Relaxed structures from a DFT study of gaseous Ni(CO)3(NCMe); name: (acetonitrile)tricarbonylnickel

They can include metastable forms and fragments. An ion may have rearranged or come apart. Learned potentials proposed many of the starting structures.

The anion of Ni(CO)3(NCMe) (5 C, 3 H, 1 N, 1 Ni and 3 O atoms, charge -1, doublet), relaxed in ωB97X-D3(BJ):
13
pbc="F F F"
Ni 1.847 0.43 -0.587
C 1.813 -0.799 0.684
O 1.73 -1.606 1.521
C 2.917 1.842 -0.461
O 3.604 2.775 -0.372
C 0.73 0.265 -1.948
O -0.051 0.145 -2.805
C -1.656 -0.547 0.463
C -2.988 -0.431 1.062
N -4.037 -0.343 1.531
H -1.1 -1.372 0.929
H -1.071 0.373 0.6
H -1.739 -0.734 -0.617
